{"compound": "AuCu5Sn4Bi2", "space_group": "P3m1", "system": "substitutional Ag on the Bi site (next to 6 Cu), 1 in 6", "method": "GGA-PBEsol", "substitution energy [eV]": 0.40}
{"compound": "V3Ru4Ni(1 0 0)", "space_group": "I4/mmm", "system": "8.4 Å film", "method": "HSE", "work function [eV]": 4.78}
{"compound": "Ca2MgSe3", "space_group": "Immm", "system": "substitutional S on the Se site (site 2 of 2), 1 in 15", "method": "GW (G₀W₀@r2SCAN)", "computed widest gap near the Fermi level [eV]": 3.869, "computed gap between filled and empty levels [eV]": 3.869}
{"compound": "LiSrAs", "space_group": "Pnma", "method": "GGA-PBEsol", "shear modulus (Hill average) [GPa]": 30.50, "Young's modulus (Hill average) [GPa]": 73.59, "Poisson's ratio (Hill average)": 0.206, "longitudinal speed of sound in a polycrystal [km/s]": 4.455, "transverse speed of sound in a polycrystal [km/s]": 2.710, "elastic Debye temperature [K]": 315.3}
{"compound": "hexagonal WC", "space_group": "P-6m2", "system": "substitutional vanadium on the W site, 1 in 18", "method": "r²SCAN", "density of states within about 0.4 eV of the Fermi level [states/eV per atom]": 0.196}
{"compound": "BaIr4Ge6", "space_group": "I-42m", "system": "neutral Ir vacancy, 33-atom cell", "method": "r²SCAN", "density of states within about 0.4 eV of the Fermi level [states/eV per atom]": 0.280}
{"compound": "HfS2", "space_group": "R-3m", "system": "freestanding sheet, 1 layer", "method": "r2SCAN+rVV10", "hole mass (harmonic mean over directions) [m_e]": 0.266}
{"compound": "ordered AlP0.4As0.4Sb0.2", "space_group": "Cm", "method": "SCAN", "remark": "doubtful: it includes the strain energy of another functional's geometry", "formation energy [eV per atom]": -0.55}
{"compound": "Y3Ir2NiAl3", "space_group": "P-62m", "method": "HSEsol", "density of states within about 0.2 eV of the Fermi level [states/eV per atom]": 0.475}
{"compound": "In2AlAsSb2", "space_group": "Pm", "system": "neutral In-site vacancy (site 2 of 4), 24-atom cell, from the pure elements", "method": "GGA-PBEsol", "remark": "doubtful: it includes the strain energy of another functional's geometry", "formation energy [eV]": 1.87}
{"compound": "Ta3Mo4", "space_group": "I4/mmm", "method": "optB88-vdW", "density of states within about 0.2 eV of the Fermi level [states/eV per atom]": 0.536}
{"compound": "MgScAu2(10-10)", "space_group": "P63/mmc", "system": "11.8 Å film", "method": "GGA-PBEsol", "density of states within about 0.2 eV of the Fermi level [states/eV per atom]": 0.681}
{"compound": "LaPt4Au8", "space_group": "I4/mmm", "system": "Ag substituting for Pt, 25% Ag", "method": "MN15-L", "density of states within about 0.4 eV of the Fermi level [states/eV per atom]": 0.303}
{"compound": "SiP", "space_group": "R3m", "system": "sheet, 1 layer", "method": "HSE06+D3", "electron effective mass [electron masses]": 0.24}
{"compound": "TiMo3S5Se3", "space_group": "Cm", "system": "substitutional In on the Mo site (site 3 of 3), 1 in 6", "method": "rVV10", "density of states within about 0.4 eV of the Fermi level [states/eV per atom]": 0.347}
{"compound": "Ag5Cu2", "space_group": "C2/m", "method": "EAM (force field)", "volume [Å³ per atom]": 15.9}
{"compound": "Ti6In2N(10-10)", "space_group": "P-3m1", "system": "15.3 Å film", "method": "HSE12s", "remark": "doubtful: it includes the strain energy of another functional's geometry", "surface energy [J/m²]": 1.74}
{"compound": "Fe5PtPdNi3(0 1 0)", "space_group": "Amm2", "system": "3.6 Å film", "method": "SOGGA", "work function [eV]": 4.69}
{"compound": "MgZrNi2", "space_group": "Fm-3m", "method": "EAM (force field)", "volume [Å³ per atom]": 16.0}
{"compound": "Sc5Co", "space_group": "C2/m", "system": "(100) surface, 20.3 Å film", "method": "HSEsol", "computed band gap [eV]": 0.00}
{"compound": "Cs2HgF5", "space_group": "P4/mmm", "system": "neutral F-site vacancy (5-fold site), 32-atom cell", "method": "BEEF-vdW", "density of states within about 0.4 eV of the Fermi level [states/eV per atom]": 0.404}
{"compound": "Ti2Ru3Ni2Al3(1 1 0)", "space_group": "P4mm", "system": "8.5 Å film", "method": "r²SCAN", "work function [eV]": 4.68}
{"compound": "FeCo3Ni8(10-10)", "space_group": "P-31m", "system": "3.7 Å film", "method": "HSE", "computed band gap [eV]": 0.00}
{"compound": "SnAt2", "space_group": "P63mc", "system": "sheet, 2 layers", "method": "r²SCAN", "computed band gap [eV]": 1.67}
{"compound": "KCuTe", "space_group": "P63/mmc", "system": "neutral He at an interstitial site, 24-atom cell", "method": "HLE17", "computed widest gap near the Fermi level [eV]": 1.612, "computed gap between filled and empty levels [eV]": 1.612}
{"compound": "Ti2Sn", "system": "(10-10) slab, about 8 Å thick", "method": "LDA (VWN)", "density of states within about 0.2 eV of the Fermi level [states/eV per atom]": 1.239}
{"compound": "ZrTe3", "space_group": "P21/m", "system": "substitutional Hf on the Zr site, 1 in 8", "method": "r2SCAN+D3(BJ)+SOC", "remark": "doubtful", "density of states within about 0.4 eV of the Fermi level [states/eV per atom]": 0.276}
{"compound": "Np(1 0 0)", "space_group": "P4/nmm", "system": "11.4 Å film", "method": "HSE", "density of states within about 0.2 eV of the Fermi level [states/eV per atom]": 1.132}
{"compound": "Hf3AlN2", "space_group": "P63/mmc", "system": "neutral antisite Al on the Hf sublattice (6-fold site), 48-atom cell, from the pure elements", "method": "PET-OMat-S (machine-learned potential)", "formation energy [eV]": 2.56}
{"compound": "Cu3AsSe4", "space_group": "I-42m", "method": "GGA-PBEsol", "density of states within about 0.4 eV of the Fermi level [states/eV per atom]": 0.401}
{"compound": "PdTeI2", "space_group": "P21/m", "system": "sheet, 1 layer", "method": "r2SCAN+D3(BJ)", "formation energy [eV per atom]": -0.38}
{"compound": "K2TlCl3", "space_group": "Immm", "system": "(001) surface, 13.3 Å film", "method": "GGA-PBEsol", "electron affinity [eV]": 1.22}